SiO2 (space group I4_1/amd) | rigid-ion Morse (force field) (remark: doubtful: it relaxed to a cell whose proportions differ from the given one's by over 8%) | energy relative to the C2 structure 65.36 meV/atom
indium gallium aluminum antimonide (InGa2Al3Sb6) (space group Pm) | DFT (PBEsol) | volume 29.8 Å³/atom